In-Ga-O in the amorphous phase (In:Ga at. ratio 1:5), Ga atom (bonded to 4 O; 3.05 Å from the defect) at an O vacancy with one H 3.2 Å away (charge -1; as H on metal; the missing O was bonded to 3 Ga; the metals nearest to the vacant site are Ga at 1.6 Å, In at 1.8 Å, Ga at 2.1 Å, Ga at 3.1 Å and Ga at 3.4 Å) | r2SCAN (remark: such values missed their lab check; a learned potential made the glass; metals trap two of the electrons, and in HSE06 such forms are almost never as stable as charge +1) | gallium-71 quadrupolar coupling C_Q -24.1 MHz | electric field gradient asymmetry parameter 0.88
a-In–Ga–Zn–O with cation ratio In:Ga:Zn = 1:4:1, Ga atom (bonded to 4 O at 1.80 to 1.98 Å), melt-quench model no. 6, without defects | r2SCAN (remark: such values missed their lab check; a learned potential made the glass) | gallium-71 quadrupolar coupling C_Q 28.5 MHz | electric field gradient asymmetry parameter 0.27
Ga-Zn-O in the amorphous phase (Ga:Zn at. ratio 2:1), Ga atom (bonded to 4 O; 3.80 Å from the defect) at an O vacancy holding one H (charge +1; as H on metal; the missing O was bonded to 2 Ga and 1 Zn; nearest metals Ga at 1.9 Å, Zn at 2.0 Å, Ga at 2.5 Å, Ga at 2.5 Å and Zn at 3.5 Å) | r2SCAN (remark: such values missed their lab check; a learned potential made the glass; includes a lasting rearrangement of the glass) | gallium-71 quadrupolar coupling C_Q 19.5 MHz | electric field gradient asymmetry parameter 0.60
Ga-Zn-O in the amorphous phase (Ga:Zn at. ratio 5:1), Ga atom (neighbours O at 1.79, 1.83 and 1.83 Å; H at 1.59 Å; nearest metal Ga at 3.08 Å; 1.59 Å from the defect) at an O vacancy with two H 2.7 and 4.2 Å away (charge +2; as one H on metal and a hydroxyl; the missing O was bonded to 3 Ga; the metals nearest to the vacant site are Ga at 2.0 Å, Ga at 2.1 Å, Ga at 2.4 Å, Ga at 2.8 Å and Ga at 3.4 Å) | r2SCAN (remark: such values missed their lab check; a learned potential made the glass) | gallium-71 quadrupolar coupling C_Q 13.5 MHz | electric field gradient asymmetry parameter 0.49
amorphous-phase Ga2O3, Ga atom (neighbours O at 1.90, 1.91, 1.97 and 2.05 Å; H at 1.57 Å; nearest metal Ga at 3.04 Å; 1.57 Å from the defect) at interstitial H (charge -1; as H on metal; nearest metals Ga at 1.6 Å, Ga at 2.5 Å, Ga at 3.0 Å, Ga at 3.2 Å and Ga at 3.3 Å) | HSE06 on r²SCAN geometries (remark: such values missed their lab check; a learned potential made the glass; usually not the lowest form at this charge; includes a lasting rearrangement of the glass) | gallium-71 quadrupolar coupling C_Q -21.5 MHz | electric field gradient asymmetry parameter 0.18
In-Ga-O in the amorphous phase (In:Ga at. ratio 1:2), Ga atom (bonded to 5 O; to 4 O without the defect; 2.40 Å from the defect) at interstitial H (charge -1; as a hydroxyl; nearest metals Ga at 2.4 Å, Ga at 2.4 Å, Ga at 2.5 Å, In at 2.6 Å and Ga at 3.1 Å) | r2SCAN (remark: such values missed their lab check; a learned potential made the glass; metals trap two of the electrons, and in HSE06 such forms are almost never as stable as charge +1; includes a lasting rearrangement of the glass) | gallium-71 quadrupolar coupling C_Q -23.0 MHz | electric field gradient asymmetry parameter 0.41
amorphous Ga-Zn oxide (Ga:Zn = 1:1), Ga atom (bonded to 4 O; 2.38 Å from the defect) at interstitial H (charge +1; as a hydroxyl; nearest metals Ga at 2.4 Å, Ga at 2.5 Å, Zn at 2.8 Å, Zn at 2.8 Å and Ga at 3.0 Å) | r2SCAN (remark: such values missed their lab check; a learned potential made the glass; the sign means little, as η is near 1) | gallium-71 quadrupolar coupling C_Q 8.6 MHz | electric field gradient asymmetry parameter 0.98